Simulation summary

F_O defect in a-In-Ga-Zn-O with a cation ratio of In:Ga:Zn = 2:2:1, for EF at the conduction band minimum and ½F2 and ½O2 reservoirs, at the oxygen site formerly bound to indium at 2.05, 2.07 and 2.14 Å / r2SCAN (remark: a learned potential made the glass; not checked against measurements; one site in one model) / E_f (q = +1): -1.20 eV
CH2CC adsorbed on the Al/Co termination of CoAl(110) / RPBE//rev-vdW-DF2 (remark: the same calculation in rev-vdW-DF2 missed its lab check) / formation energy relative to CH4(g) and H2(g): 4.43 eV